r²SCAN predicts that SrLa2RuO6 (space group R-3) has a lattice constant a of 6.121 Å, a lattice constant c of 13.68 Å, a density of 6.313 g/cm³ and a mean distance to the nearest neighbour of 2.131 Å. r²SCAN+rVV10 predicts that Sc₂SeTe₂ (space group R3m) has a hole mass (harmonic mean over directions) of 0.306 m_e. vdW-DF-C09 predicts that TaNbMo8 (space group P4/m) has a density of states within about 0.2 eV of the Fermi level of 0.515 states/eV per atom. r²SCAN predicts that Fe₂MgSr₃O₉ (space group P3̄m1) (-4.5% biaxial strain in the (0001) plane, other dimensions held) has a mean distance to the nearest neighbour of 1.962 Å, a shortest distance from Fe to its first shell of neighbours of 1.761 Å and a longest distance from Fe to its first shell of neighbours of 1.876 Å. HSE06+D3 predicts that Pt₂TiS₆ (space group R3̄) has a theoretical smallest direct gap of 1.920 eV and a hole mass (harmonic mean over directions) of 1.016 m_e. r²SCAN+D3(BJ) gives GaInTeS (space group Pm) (Pm order with 100% unlike pairs) a volume of 28.4 Å³ per atom. r²SCAN+rVV10 predicts that CrAgP₂S₆ (space group P2/c) (-1.2% uniaxial strain along [001]) (remark: not the ground state) has a longest distance from Cr to its first shell of neighbours of 2.438 Å and a mean transverse strain of 0.271 %. r²SCAN gives NiCo3Ge3Si (space group R3) (-0.8% biaxial strain in the (10-10) plane) a density of states within about 0.2 eV of the Fermi level of 0.407 states/eV per atom, an energy relative to the unstrained cell of 1.577 meV/atom and a mean in-plane stress, positive in tension of -2.755 GPa. GGA-PBEsol gives GaZnFe₂ (space group I4/mmm) a theoretical band gap of 0.00 eV. GGA-PBEsol gives InCs₂H₅ (space group P4/mmm) (-1% uniaxial strain along [110]) a hole mass (harmonic mean over directions) of 0.661 m_e, an energy relative to the unstrained cell of 0.170 meV/atom and a uniaxial stress, positive in tension of -0.156 GPa. r²SCAN predicts that MnCs₂F₆ (space group P3̄m1) has an onset of strong absorption (10 per μm) of 4.692 eV, a reflectance at 589 nm of 6.660 %, a refractive index at 589 nm of 1.696, an extinction coefficient at 589 nm of 0.000, a refractive index at 193 nm of 1.530 and an extinction coefficient at 193 nm of 1.631. HSE gives BiMgKI₆ (space group P312) (+0.5% biaxial strain in the (0001) plane) a theoretical smallest direct gap of 3.620 eV, a hole mass (harmonic mean over directions) of 2.760 m_e, an energy relative to the unstrained cell of -0.426 meV/atom and a mean in-plane stress, positive in tension of 0.121 GPa. OFR2 predicts that Ge₄P₅N₃ (space group R3) (on the lattice of Sn4P5N3) has a theoretical band gap of 0.00 eV. HSE predicts that CdCuNaS₂ (space group P3m1) has a mean electron mass of 0.21 electron masses. HSE predicts that Ir₃Nb (space group P6₃/mmc) has an energy of formation of -0.78 eV per atom. M08-SO predicts that Rb6GaBAs4 (space group C2) has a theoretical band gap of 2.68 eV. LC-ωPBE predicts that Cu₂ScLuO₂Se₂ (space group P4mm) has a theoretical smallest direct gap of 7.061 eV. GGA-PBEsol predicts that Mg2CdZnS4 (space group Cm) (at 1.5 GPa) has a hole mass (harmonic mean over directions) of 0.481 m_e. HSE gives Ca2VO4 (space group I4/mmm) a theoretical band gap of 0.00 eV. MS2 gives Hg₂CdS₂Se (space group Cmc2₁) (at 4.5 GPa) a theoretical smallest direct gap of 0.255 eV. rev-vdW-DF2+SOC predicts that AlCoFe₂C (space group P4/mmm) (at 3 GPa) has a net moment of 0.21 μB per atom. LDA gives MgSc2Fe (space group P4/mmm) a lowest optical phonon at the zone centre (negative if imaginary) of 126.2 cm⁻¹. GGA-PBEsol gives Pt₂Zr₃Si₄ (space group C2/m) (+0.75% biaxial strain in the (010) plane) a density of states within about 0.2 eV of the Fermi level of 0.295 states/eV per atom, an energy relative to the unstrained cell of 1.414 meV/atom and a mean in-plane stress, positive in tension of 1.742 GPa. LDA predicts that Sc4SiSe2S (space group Cmmm) has a density of states within about 0.4 eV of the Fermi level of 0.413 states/eV per atom.